Computed values

We ran r²SCAN on Sc₅Mg₂ in #139 and found that its electrons per atom (filled shells, Sc 3d) is 1.9 and its band centre from the Fermi level (filled shells, Sc 3d) is -0.92 eV. We ran r²SCAN on Au5GeBi in P4/mmm and found that its shear modulus is 9.0 GPa, its Young's modulus is 26.3 GPa, its Poisson ratio is 0.46, its density is 14.6 g/cm³, its hydrostatic bulk modulus is 101 GPa and its universal anisotropy index is 0.26. We ran r2SCAN shifted to the HSE06 gap + spin-orbit coupling on BiTe₂ in #12 and found that its refractive index at long wavelengths is 5.37, its electronic permittivity is 28.8, its refractive index at 589 nm is 4.20, its birefringence at long wavelengths is 1.902, its birefringence at 589 nm is 0.738 and its onset of direct absorption at 1 per μm is 0.37 eV. When Sc₂RuRh in #123 is calculated with r²SCAN, the resistivity times mean free path along worst axis is 10.2 ×10⁻¹⁶ Ω m². When Li₂PbCeBr₈ in #2 is calculated with r2SCAN+rVV10, the distance to the next valence band is 0.27 eV. We ran r²SCAN on La5Pt5Au2 in C2/m and found that its absorption of a small sphere in water (400 to 700 nm) is 15 μm²/μm³ and its absorption of a small sphere in water (700 to 1350 nm) is 8.5 μm²/μm³. We ran r2SCAN+U on CuSO₄ in #112 and found that its mean Bader basin volume (Cu) is 10.6 Å³, its mean Bader basin volume (S) is 3.4 Å³ and its mean Bader basin volume (O) is 15.5 Å³. When MgAlON in #29 is calculated with GW (G₀W₀@r2SCAN), the calculated band gap is 5.34 eV. We ran r2SCAN+rVV10 on CsAgThSe₃ in #63 and found that its nearest neighbours (Ag–Se) is 2.62 Å, its nearest neighbours (Th–Se) is 2.93 Å and its nearest neighbours (Cs–Se) is 3.58 Å. We ran r²SCAN on LaPtZnAl2 in P4/nmm and found that its mean Bader basin volume (La) is 22.1 Å³, its mean Bader basin volume (Pt) is 34.5 Å³, its mean Bader basin volume (Zn) is 21.7 Å³ and its mean Bader basin volume (Al) is 10.6 Å³. When ZrMn4Al in F-43m is calculated with r²SCAN, the largest spin moment within a sphere is 2.87 μB and the best other order less best altermagnet is -67 meV per magnetic atom. When Rh₂Cu₅ in #15 is calculated with r²SCAN, the unscreened plasma energy of free electrons is 3.03 eV, the least unscreened plasma energy over polarisations is 2.60 eV, the plasmonic quality −ε1/ε2 at 633 nm is 0.42, the sunlight absorbed by an opaque piece is 33 %, the daylight through a 10 nm film is 18 % and the width of hyperbolic range is 0.00 eV.